{"compound": "rutile-type iridium oxide", "system": "-3% [110] uniaxial strain, lateral dimensions fixed", "method": "PET-OMat-S (machine-learned potential)", "strain energy per atom [meV/atom]": 15.59, "uniaxial stress (tension positive) [GPa]": -15.91}
{"compound": "CdMnSe2", "space_group": "R-3m", "system": "-1.5% uniaxial strain along [0001]", "method": "MACE-MPA-0 (machine-learned potential)", "strain energy per atom [meV/atom]": 1.019, "uniaxial stress (tension positive) [GPa]": -0.971}
{"compound": "Ge3BiGaTe6", "space_group": "R3m", "system": "ε_biax = +2.4% in the (0001) plane, all other strains zero", "method": "rev-vdW-DF2", "strain energy per atom [meV/atom]": 8.759, "mean biaxial stress (tension positive) [GPa]": 1.965}
{"compound": "Sn2Ti2S7Se", "space_group": "P3m1", "system": "uniaxial strain ε = +2.4% along [1-100]", "method": "PBE+D3(BJ)", "strain energy per atom [meV/atom]": 3.924, "uniaxial stress (tension positive) [GPa]": 2.627}
{"compound": "GeSi9C2", "space_group": "Pm", "system": "uniaxial strain ε = +2% along [100]", "method": "PET-OMAD-S (machine-learned potential)", "strain energy per atom [meV/atom]": 3.255, "uniaxial stress (tension positive) [GPa]": 3.143}
{"compound": "NaH2AlCO5", "space_group": "Imma", "system": "uniaxial strain ε = -1% along [001]", "method": "PET-OMat-S (machine-learned potential)", "strain energy per atom [meV/atom]": 0.219, "uniaxial stress (tension positive) [GPa]": -0.703}
{"compound": "Ga4Pt4YLa", "space_group": "P4mm", "system": "ε_biax = +2% in the (001) plane, all other strains zero", "method": "r²SCAN", "strain energy per atom [meV/atom]": 11.19, "mean biaxial stress (tension positive) [GPa]": 4.530}
{"compound": "alpha-quartz germanium dioxide", "system": "+1% (10-10) biaxial strain", "method": "PBE", "strain energy per atom [meV/atom]": 0.565, "mean biaxial stress (tension positive) [GPa]": 0.855}